With sX-LDA, we obtain for CN$_2$OSe$_2$ (P2$_1$2$_1$2$_1$) a calculated smallest direct gap of 1.938 eV.
With DFT-PBEsol, we obtain for AuNi$_2$ZrHf (Cmmm) ((001) plane strained biaxially by +2%, remaining dimensions unchanged) an energy relative to the unstrained cell of 14.17 meV/atom and a mean in-plane stress, positive in tension of 7.043 GPa.